DFT results

compound & case & theory & remark & ¹⁷O isotropic hyperfine coupling constant [MHz] & anisotropic ¹⁷O hyperfine coupling constant b (A∥ = a + 2b) [MHz] & oxygen-17 quadrupole coupling constant (QCC) [MHz] & Voronoi atomic spin population ρ [electrons] \\
\hline
low quartz (SiO2) & Y_Si center, charge +1, spin 1, about C1 symmetry, nucleus: O with 2 Si at 1.61 Å, 2.6 Å from the atom with the most spin & PBEsol on HSE06 geometries & a lower, rearranged state exists & -7.28 & -3.46 & -4.95 & 0.043 \\
monoclinic HfO2 & V_O-Al_Hf pair, charge 0, spin 1/2, on the O site with 3 Hf at a mean 2.08 Å, about C1 symmetry, nucleus: O with 1 Al at 1.91 Å and 2 Hf at 2.03 to 2.05 Å, 3.69 Å from the atom with the most spin & PBEsol on HSE06 geometries & - & -15.9 & -2.48 & 0.57 & 0.040 \\